ωB97M-V/SMD//B3LYP-D4 gives the aqueous cleavage of the Al-O bond of Al(OH)2(H2O)-OSi(OH)3 (a cluster model of a silicate of Al) by water (helped by NH3) (microsolvated by 3 additional H2O, c(etchant) = 1 mol/L, bond hydrolysis) (remark: this method missed its lab check; includes the metal's uptake of water; the metal may hold too few waters; forms with a further bridge, which can be much lower, were left out) a free-energy level of the transition state relative to the separated reactants, Al-O bond scission with H transfer, 25 °C of 29.6 kJ mol⁻¹.